DFT results

sodium hexafluoroarsenate(001) surface (Fm3̄m), 12.1 Å slab
functional: PET-MAD-S 1.6 (machine-learned potential)
surface energy σ: 0.15 J m⁻²